Simulation summary

At the PBEsol on HSE06 geometries level, substitutional N on the O site neighboring substitutional Al on the Hf site (NO–AlHf) in hafnium oxide (HfO2) (space group Pca2_1) (charge +1, spin 1/2, on the O site with 3 Hf at a mean 2.10 Å, about C1 symmetry, nucleus: Hf with 7 O at 2.09 to 2.29 Å, 3.12 Å from the atom with the most spin) (remark: the electron may be partly the host's own) shows a ∫(ρ↑ − ρ↓) dV over the atom's Voronoi cell of 0.009 electrons.
According to r²SCAN on HSE06 geometries, an O monovacancy neighboring substitutional Mg on the Hf site (VO–MgHf) in hafnium zirconium oxide (HfZrO4) (space group Pc) (polar orthorhombic phase, Hf and Zr in alternate (001) planes, charge +1, spin 1/2, on the O site with 2 Hf and 1 Zr at a mean 2.11 Å, about C1 symmetry, nucleus: Hf with 7 O at 2.03 to 2.28 Å, 3.16 Å from the atom with the most spin) (remark: this charge is never the stable one) has a ∫(ρ↑ − ρ↓) dV over the atom's Voronoi cell of -0.004 electrons.
According to r²SCAN on HSE06 geometries, Mn on Ga's site next to a vacancy of N in wurtzite GaN (space group P63mc) (charge +1, spin 2, about Cs symmetry, nucleus: Mn with 3 N at 1.92 to 1.93 Å, part of the defect and with the most spin) has a ∫(ρ↑ − ρ↓) dV over the atom's Voronoi cell of 3.745 electrons.
At the PBEsol on HSE06 geometries level, Bi on Si's site next to a vacancy of Si in diamond cubic Si (space group Fd-3m) (charge +1, spin 1, about Cs symmetry, nucleus: Si with 4 Si at 2.35 to 2.36 Å, 3.82 Å from the atom with the most spin, mean of 4 alike) (remark: the ground state is unsure; not a gapped ground state in this method) shows a ∫(ρ↑ − ρ↓) dV over the atom's Voronoi cell of 0.028 electrons.
According to DD-PBE0 on HSE06 geometries, substitutional Ti on the Zr site neighboring substitutional Sc on the Zr site (TiZr–ScZr) in m-ZrO2 (charge 0, spin 1/2, about C1 symmetry, nucleus: Ti with 7 O at 1.81 to 2.44 Å, part of the defect, 4.21 Å from the atom with the most spin) (remark: a lower, rearranged state exists) has a ∫(ρ↑ − ρ↓) dV over the atom's Voronoi cell of -0.001 electrons.
According to r²SCAN on HSE06 geometries, a substitutional N impurity neighboring a substitutional Al impurity (NC–AlC) in C (space group Fd-3m) (charge +1, spin 1/2, about Cs symmetry, nucleus: C with 4 C at 1.50 to 1.56 Å, 1.5 Å from the atom with the most spin, mean of 2 alike) (remark: probably depends on the cell's size) has a ∫(ρ↑ − ρ↓) dV over the atom's Voronoi cell of 0.008 electrons.
According to HSE06, substitutional Pt on the Si site (PtSi) in 3C-SiC (3C polytype, charge -1, spin 3/2, about Td symmetry, nucleus: Pt with 4 C at 2.07 Å, part of the defect and with the most spin) has a ∫(ρ↑ − ρ↓) dV over the atom's Voronoi cell of 0.924 electrons, a s-orbital spin population in the atom's PAW sphere of -0.003 electrons, a p contribution to the site's PAW-sphere spin magnetisation of 0.077 electrons and a d contribution to the site's PAW-sphere spin magnetisation of 0.575 electrons.
According to DD-PBE0 on HSE06 geometries, Si on Hf's site next to a vacancy of Hf in HfSiO4 (space group I41/amd) (charge -1, spin 1/2, about C1 symmetry, nucleus: Si with 4 O at 1.59 to 1.67 Å, part of the defect, 3.94 Å from the atom with the most spin) has a ∫(ρ↑ − ρ↓) dV over the atom's Voronoi cell of 0.000 electrons.
According to HSE06, substitutional Na on the Ga site (NaGa) in zinc-blende GaAs (space group F-43m) (charge -1, spin 1/2, about C3v symmetry, nucleus: Ga with 4 As at 2.45 to 2.46 Å, 4.2 Å from the atom with the most spin, mean of 3 alike) has a ∫(ρ↑ − ρ↓) dV over the atom's Voronoi cell of -0.002 electrons, a s-orbital spin population in the atom's PAW sphere of -0.001 electrons, a p contribution to the site's PAW-sphere spin magnetisation of -0.002 electrons and a d contribution to the site's PAW-sphere spin magnetisation of 0.001 electrons.
According to HSE06, a substitutional S impurity neighboring a substitutional Bi impurity (SGe–BiGe) in diamond-cubic Ge (at the measured lattice, charge 0, spin 1/2, about Cs symmetry, nucleus: Ge with 4 Ge at 2.44 to 2.45 Å, 2.44 Å from the atom with the most spin, mean of 2 alike) (remark: this charge is never the stable one; sensitive to the k-mesh) has a ∫(ρ↑ − ρ↓) dV over the atom's Voronoi cell of 0.064 electrons, a s-orbital spin population in the atom's PAW sphere of 0.006 electrons, a p contribution to the site's PAW-sphere spin magnetisation of 0.020 electrons and a d contribution to the site's PAW-sphere spin magnetisation of 0.004 electrons.
According to DD-PBE0 on HSE06 geometries, an O monovacancy neighboring substitutional Si on the La site (VO–SiLa) in hexagonal La2O3 (charge +2, spin 1/2, on the O site with 6 La at a mean 2.73 Å, about Cs symmetry, nucleus: La with 7 O at 2.35 to 2.85 Å, 3.81 Å from the atom with the most spin, mean of 2 alike) has a ∫(ρ↑ − ρ↓) dV over the atom's Voronoi cell of 0.001 electrons.
At the DD-PBE0 on HSE06 geometries level, substitutional Ni on the Ti site (NiTi) in anatase TiO2 (space group I4_1/amd) (charge -2, spin 1, about D2d symmetry, nucleus: Ti with 6 O at 1.86 to 2.03 Å, 2.99 Å from the atom with the most spin, mean of 4 alike) shows a ∫(ρ↑ − ρ↓) dV over the atom's Voronoi cell of 0.002 electrons.
According to PBEsol on HSE06 geometries, Hg on Sn's site in rutile SnO2 (space group P42/mnm) (charge +1, spin 1/2, about C2h symmetry, nucleus: Sn with 6 O at 2.05 to 2.11 Å, 3.65 Å from the atom with the most spin, mean of 4 alike) has a ∫(ρ↑ − ρ↓) dV over the atom's Voronoi cell of 0.000 electrons.
At the DD-PBE0 on HSE06 geometries level, substitutional Co on the Si site (CoSi) in zinc-blende SiGe (an ordered alloy, charge 0, spin 1/2, about C3v symmetry, nucleus: Si with 4 Ge at 2.39 to 2.40 Å, 3.92 Å from the atom with the most spin, mean of 3 alike) (remark: may be spin-contaminated) shows a ∫(ρ↑ − ρ↓) dV over the atom's Voronoi cell of 0.008 electrons.
At the HSE06 level, substitutional In on the Zn site neighboring substitutional Cu on the Zn site (InZn–CuZn) in zincite (ZnO) (charge +1, spin 1/2, about C1 symmetry, nucleus: Zn with 4 O at 1.94 to 2.00 Å, 3.34 Å from the atom with the most spin) shows a ∫(ρ↑ − ρ↓) dV over the atom's Voronoi cell of -0.001 electrons and a d contribution to the site's PAW-sphere spin magnetisation of 0.001 electrons.
According to r²SCAN on HSE06 geometries, substitutional Si on the B site neighboring substitutional O on the N site (SiB–ON) in BN (space group F-43m) (charge +1, spin 1/2, about Cs symmetry, nucleus: B with 4 N at 1.55 to 1.57 Å, 2.39 Å from the atom with the most spin, mean of 2 alike) (remark: this charge is never the stable one) has a ∫(ρ↑ − ρ↓) dV over the atom's Voronoi cell of 0.021 electrons.
According to HSE06, substitutional Ni on the Al site (NiAl) in wurtzite AlN (space group P6_3mc) (charge -1, spin 1, about Cs symmetry, nucleus: Ni with 4 N at 2.01 to 2.03 Å, part of the defect and with the most spin) has a ∫(ρ↑ − ρ↓) dV over the atom's Voronoi cell of 1.717 electrons, a s-orbital spin population in the atom's PAW sphere of 0.007 electrons, a p contribution to the site's PAW-sphere spin magnetisation of 0.025 electrons and a d contribution to the site's PAW-sphere spin magnetisation of 1.621 electrons.
According to DD-PBE0 on HSE06 geometries, substitutional Hf on the Y site neighboring substitutional Hf on the Y site (HfY–HfY) in C-type Y2O3 (charge -1, spin 1/2, on the Y site with 6 O at a mean 2.28 Å and the Y site with 6 O at a mean 2.28 Å, about C1 symmetry, nucleus: Hf with 5 O at 2.07 to 2.26 Å, part of the defect, 3.88 Å from the atom with the most spin) has a ∫(ρ↑ − ρ↓) dV over the atom's Voronoi cell of 0.003 electrons.